{"formula": "Nb2S9 (10-1)", "sg": "#2", "case": "terminated by S over S, S, S, S, S and 2 S", "xc": "r²SCAN+rVV10", "perpendicular relaxation of the outermost sulfur atoms away from the slab's central plane [Å]": 0.02}
{"formula": "MgSr2BaSi2O8 (11-20)", "sg": "#164", "case": "terminated by 2 O over BaSr2MgSi2O4", "xc": "r2SCAN", "perpendicular relaxation of the outermost oxygen atoms away from the slab's central plane [Å]": -0.03}
{"formula": "BaBi2O6", "sg": "Fddd", "case": "(111) surface, ending in O over O, Ba and O", "xc": "r2SCAN", "perpendicular relaxation of the outermost oxygen atoms away from the slab's central plane [Å]": -0.78}
{"formula": "Ba4ZrO6", "sg": "R-3c", "case": "(11-20) surface, ending in 2 Ba over 2 O", "xc": "r2SCAN", "perpendicular relaxation of the outermost barium atoms away from the slab's central plane [Å]": -0.21}
{"formula": "AgMg2Sr (001)", "sg": "#63", "case": "terminated by Mg over SrAg", "xc": "r2SCAN", "perpendicular relaxation of the outermost magnesium atoms away from the slab's central plane [Å]": -0.20}
{"formula": "CuAg3O2 (10-11)", "sg": "#166", "case": "terminated by a half-occupied layer of Ag over O", "xc": "r2SCAN", "perpendicular relaxation of the outermost silver atoms away from the slab's central plane [Å]": -1.33}
{"formula": "AlNb4C3 MAX phase (10-10)", "case": "terminated by Nb2AlC2 over Nb4C2", "xc": "r2SCAN", "perpendicular relaxation of the outermost niobium atoms away from the slab's central plane [Å]": -0.18, "perpendicular relaxation of the outermost aluminum atoms away from the slab's central plane [Å]": -0.24, "perpendicular relaxation of the outermost carbon atoms away from the slab's central plane [Å]": -0.17}
{"formula": "LaRbF4 (101)", "sg": "#62", "case": "terminated by Rb over F and F", "xc": "r2SCAN", "perpendicular relaxation of the outermost rubidium atoms away from the slab's central plane [Å]": -0.13}
{"formula": "AgCd2AlSe4", "sg": "I-42m", "case": "(101) surface, ending in half a plane of Ag over Se", "xc": "r²SCAN+rVV10", "perpendicular relaxation of the outermost silver atoms away from the slab's central plane [Å]": -1.14}
{"formula": "TiZr3N (11-1)", "sg": "#12", "case": "terminated by Zr over Zr2Ti", "xc": "r2SCAN", "perpendicular relaxation of the outermost zirconium atoms away from the slab's central plane [Å]": -0.02}
{"formula": "CdSe", "sg": "P63mc", "case": "(11-20) surface, ending in CdSe over CdSe", "xc": "r²SCAN+rVV10", "perpendicular relaxation of the outermost cadmium atoms away from the slab's central plane [Å]": -0.53, "perpendicular relaxation of the outermost selenium atoms away from the slab's central plane [Å]": 0.20}
{"formula": "Bi3PS3 (001)", "sg": "#11", "case": "terminated by Bi over 2 S", "xc": "r²SCAN+rVV10", "perpendicular relaxation of the outermost bismuth atoms away from the slab's central plane [Å]": -0.14}